{"formula": "CrCa2O4", "sg": "#139", "xc": "r2SCAN+SOC", "computed energy band gap [eV]": 0.00}
{"formula": "Al4Pt2Mo", "sg": "#166", "case": "cell parameters taken from CrPt2Al4", "xc": "mBEEF", "mean density of states in a window of roughly ±0.4 eV centred on EF [states/eV per atom]": 0.605}
{"formula": "MgBaAsF", "sg": "#129", "xc": "HSEsol", "computed smallest direct gap [eV]": 2.168}
{"formula": "CH7N7O4", "sg": "#7", "case": "(001)-plane biaxial strain: +1.5%, cell clamped out of plane", "xc": "rVV10", "remark": "doubtful", "hole conductivity effective mass (directional harmonic mean) [mₑ]": 4.981}